With DLPNO-CCSD(T)/CBS//B3LYP-D4 plus ωB97M-V/SMD solvation, we obtain for Si nitride Si-N scission by HF (Si(OH)F2-NHSiH3 cluster, aqueous phase) (microsolvated by 3 extra waters, 1 mol/L etchant, associative route) (remark: this method missed its lab check; no saddle was found, so a constrained structure stands in for it) a relative Gibbs energy of TS3 (Si-N scission, 25 °C, separated reactants = 0) of -5.7 kJ mol⁻¹. With r2SCAN-D4/SMD//B3LYP-D4, we obtain for Si–N bond scission by NH4⁺/HF2⁻ in water for the Si(OH)3-NHSiH3 cluster model of silicon nitride (3 additional explicit water molecules, 1 M preassociated etchant, associative pathway) (remark: this method missed its lab check; in ωB97M-V/SMD it lies below a neighboring minimum, so is no barrier from that side) a relative Gibbs energy of TS3 (Si-N scission, 25 °C, separated reactants = 0) of -12.4 kJ mol⁻¹. Calculations on the aqueous cleavage of the Hf-N bond of Hf(NH2)3-NHHf(NH2)3 (a cluster model of a nitrogen-rich nitride of Hf) by H2O2 (keeping its O-O bond) (3 further explicit waters, etchant at 1 mol/L, a path on which the metal first binds the new group) with ωB97M-V/C-PCM//B3LYP-D4 (remark: this method missed its lab check; in ωB97M-V/SMD it lies below a neighboring minimum, so is no barrier from that side; includes the metal's uptake of water; the metal may hold too few waters; forms with a further bridge, which can be much lower, were left out) yield a relative Gibbs energy of TS3 (Hf-N scission, 25 °C, separated reactants = 0) of -428.1 kJ mol⁻¹. Calculations on the aqueous cleavage of the Si-O bond of Si(OH)2-O in the ring Si(OH)2O(SiH2O)3 (a cluster model of SiO2) by H3PO4 (microsolvated by 3 extra waters, 1 mol/L etchant, associative route) with PBE0-D3(BJ)/SMD//B3LYP-D4 (remark: this method missed its lab check; in ωB97M-V/SMD it lies below a neighboring minimum, so is no barrier from that side) yield a relative Gibbs energy of TS3 (Si-O scission, 25 °C, separated reactants = 0) of 65.5 kJ mol⁻¹. Calculations on the aqueous cleavage of the Ge-O bond of Ge(OH)F2-OGe(OH)3 (a cluster model of GeO2) by water (3 further explicit waters, in pure water, associative path) with PBE0-D3(BJ)/SMD//B3LYP-D4 (remark: this method missed its lab check; in ωB97M-V/SMD it lies below a neighboring minimum, so is no barrier from that side) yield a ΔG‡ for H transfer via TS3 measured from the separated reactants at 25 °C of 4.0 kJ mol⁻¹ and a Gibbs free energy of the fourth transition state (H transfer) relative to the separated reactants at 25 °C of 13.0 kJ mol⁻¹. Calculations on the aqueous cleavage of the Si-N bond of Si(OH)3-NH2 (a cluster model of silicon nitride) by OH⁻ (4 further explicit waters, etchant at 1 mol/L, associative path) with LC-ωPBE-D3(BJ)/SMD//B3LYP-D4 (remark: this method missed its lab check; in ωB97M-V/SMD it lies below a neighboring minimum, so is no barrier from that side) yield a ΔG‡ for H transfer via TS3 measured from the separated reactants at 25 °C of -1.3 kJ mol⁻¹. Calculations on the aqueous cleavage of the Si-O bond of Si(OH)2F-OSiH3 (a cluster model of SiO2) by water (helped by acetic acid) (3 further explicit waters, etchant at 1 mol/L, associative path) with LC-ωPBE-D3(BJ)/SMD//B3LYP-D4 (remark: this method missed its lab check; in ωB97M-V/SMD it lies below a neighboring minimum, so is no barrier from that side) yield a ΔG‡ for H transfer via TS3 measured from the separated reactants at 25 °C of 48.1 kJ mol⁻¹. Calculations on Si nitride Si-N scission by H3PO4 (Si(NHSiH3)2F-NHSiH3 cluster, aqueous phase) (microsolvated by 3 extra waters, 1 mol/L etchant, associative route) with PBE0-D3(BJ)/SMD//B3LYP-D4 (remark: this method missed its lab check) yield a relative Gibbs energy of TS3 (Si-N scission, 25 °C, separated reactants = 0) of 9.8 kJ mol⁻¹ and a ΔG(separated reactants → product complex) at 25 °C of -35.1 kJ mol⁻¹. Calculations on HF2⁻-induced splitting of Si(OH)F2-OSiH3 (SiO2 model cluster) at its Si–O bond under aqueous conditions (microsolvated by 6 extra waters, 1 mol/L etchant, associative route) with ωB97M-V/C-PCM//B3LYP-D4 (remark: this method missed its lab check; in ωB97M-V/SMD it lies below a neighboring minimum, so is no barrier from that side) yield a ΔG‡ for H transfer via TS3 measured from the separated reactants at 25 °C of -1.6 kJ mol⁻¹. Calculations on aqueous-phase Si–H scission by OH⁻ in the SiH(SiH3)2-H cluster model of Si (microsolvated by 4 extra waters, 1 mol/L etchant, associative route) with DLPNO-CCSD(T)/CBS//B3LYP-D4 plus ωB97M-V/SMD solvation (remark: this method missed its lab check; in ωB97M-V/SMD it lies below a neighboring minimum, so is no barrier from that side) yield a ΔG‡ for H transfer via TS3 measured from the separated reactants at 25 °C of 62.4 kJ mol⁻¹. With ωB97M-V/SMD//B3LYP-D4, we obtain for the Si–C cleavage reaction of Si(OH)3-CH2SiH3 (a cluster modeling SiC or SiCO) with HF in water (3 more waters included explicitly, 1 mol dm⁻³ etchant, proceeds dissociatively) (remark: this method missed its lab check; no saddle was found, so a constrained structure stands in for it) a relative Gibbs energy of transition state 3 (Si-F formation and 3 H transfers, separated reactants = 0, 25 °C) of 144.0 kJ mol⁻¹. Calculations on H2SO4-mediated Si–O bond hydrolysis in Si(OH)2F–OSiH3 (SiO2 cluster model) in water (3 additional explicit water molecules, 1 M preassociated etchant, associative pathway) with r2SCAN-D4/SMD//B3LYP-D4 (remark: this method missed its lab check; in ωB97M-V/SMD it lies below a neighboring minimum, so is no barrier from that side) yield a ΔG‡ for H transfer via TS3 measured from the separated reactants at 25 °C of 46.8 kJ mol⁻¹.